Within G₀W₀@r2SCAN + r2SCAN relaxation energies, the point defect Ir_Ge in ordered Ge0.25Si0.75 (P-4m2) (atomically ordered alloy) (remark: spin-orbit coupling matters here, and is left out; less sure for a partly filled d or f shell; not converged with the cell's size; not checked against measurements) is found to have an ε(+/0) − Ev of 0.50 eV. Within r2SCAN, N on Al's site in wurtzite AlN (P63mc) (in its lowest form at each charge) (remark: not checked against measurements) is found to have an ε(2+/+) − Ev of 0.59 eV, a ∂(ε(+2/+1) − E_VBM)/∂P of 22 meV/GPa and a d[EC − ε(+2/+1)]/dP of 20 meV/GPa. The point defect Ag_i in monoclinic Ga2O3 was studied in DD-RSH-CAM + a hydrogenic model with r2SCAN's band mass (remark: a lower state may be missing; less sure for a partly filled d or f shell; the host's gap may be too wide; this method missed its lab check), where its ε(+/0) − Ev equals 5.71 eV and its Ec − ε(+/0) equals 0.03 eV. Within HSE06, a V_Al-H_i pair in theta-Al2O3 (ground-state configuration in each charge state) (remark: not checked against measurements) is found to have an ε(-/2-) − Ev of 1.87 eV, a ∂(ε(-1/-2) − E_VBM)/∂P of 7 meV/GPa and a d[EC − ε(-1/-2)]/dP of 39 meV/GPa.